Computed values

| Crystal | Symmetry | Case | Functional | Remark | E_form [eV/atom] | expt. |
|---|---|---|---|---|---|---|
| Co2 Pt1 Si6 | P3̄m1, #164 | - | WC | doubtful: it includes the strain energy of another functional's geometry | -0.53 | - |
| Ba1 Bi1 F1 S2 | P4/nmm, #129 | - | r2SCAN+D4 | doubtful: it includes the strain energy of another functional's geometry | -2.00 | - |
| La3NiGe6 | Cmcm | - | PBE | - | -0.69 | - |
| Al1 La2 Pt1 Si2 | Imm2, #44 | - | PET-OMAD-S (machine-learned potential) | - | -0.91 | - |
| h-ScN | P6₃/mmc, #194 | - | PBE | - | -1.84 | ScN (Fm-3m): formation enthalpy -75 kcal/mol (298 K) |
| Cd1 Cl8 Na6 | Fm3̄m, #225 | - | PBEsol | - | -1.72 | - |
| TiTaAl6 | C2/m | - | PET-OMAD-S (machine-learned potential) | - | -0.36 | - |
| In5GaN6 | Cm | - | SevenNet-l3i5 (machine-learned potential) | - | -0.02 | - |
| Ge1 Hf1 Si3 Zr3 | Pm, #6 | - | PBE | - | -0.87 | - |
| Bi1 Sb1 Se4 Sn1 | I4̄m2, #119 | - | rSCAN | doubtful: it includes the strain energy of another functional's geometry | -0.26 | - |
| Bi2 O6 Pb1 Sn1 | Pmm2, #25 | - | PBE | doubtful: it includes the strain energy of another functional's geometry | -1.11 | - |
| Ga1 In1 O3 | R3c, #161 | - | LAK | doubtful: it includes the strain energy of another functional's geometry | -2.06 | - |
| Pb2SSe | R-3m | - | PBEsol | - | -0.54 | - |
| Al2 In1 Sb3 | Cm, #8 | Cm order with 44% unlike pairs | vdW-DF | doubtful: it includes the strain energy of another functional's geometry | -0.23 | - |
| Ag1 As1 F1 N1 | R3m, #160 | - | SevenNet-0+D3(BJ) (machine-learned potential) | - | -0.26 | - |
| C1 Hf2 N2 Zr1 | I4mm, #107 | - | PBEsol | - | -1.70 | - |
| S1 Se3 Ti1 W1 | P3m1, #156 | - | optB88-vdW | doubtful: it includes the strain energy of another functional's geometry | -0.87 | - |
| Pb3C2Ge | I-4m2 | - | revTPSS | doubtful: it includes the strain energy of another functional's geometry | 1.17 | - |
| Co1 Mg5 O6 | P3m1, #156 | - | PBE | - | -2.29 | - |
| Ge6 S3 Se2 Te1 | P2/m, #10 | - | PET-OMat-S (machine-learned potential) | - | -0.14 | - |
| As2 B1 In2 N1 | P3m1, #156 | - | r2SCAN | doubtful: it includes the strain energy of another functional's geometry | -0.03 | - |
| Mn1 P3 Sr3 | Cmce, #64 | - | PBE | - | -0.93 | - |
| Al4 N3 P1 | Cm, #8 | - | WC | doubtful: it includes the strain energy of another functional's geometry | -1.00 | - |
| B1 Cl1 Cu4 N2 | P4/mmm, #123 | - | PET-MAD-S 1.6 (machine-learned potential) | - | 0.07 | - |
| As2 Sb2 Se1 Te5 | Cm, #8 | - | LDA | doubtful: it includes the strain energy of another functional's geometry | -0.03 | - |
| Ru2Ag2AlAs | P4mm | - | PBEsol | - | 0.03 | - |
| La2NF2Br | P-6m2 | - | PBEsol | - | -3.02 | - |
| LaRu2Si2 | I4/mmm | - | revPBE | doubtful: it includes the strain energy of another functional's geometry | -0.84 | - |
| Ni2 Sb2 Sr1 Ti1 | R3m, #160 | - | PBEsol | - | -0.63 | - |
| C3 Ge1 Hf3 Sn1 | R3m, #160 | - | TPSS | doubtful: it includes the strain energy of another functional's geometry | 0.03 | - |
| Bi1 In3 Se2 Te4 | Cm, #8 | - | LDA | doubtful: it includes the strain energy of another functional's geometry | -0.32 | - |
| C2 Hf1 Ta1 | R3̄m, #166 | - | r2SCAN | - | -1.00 | - |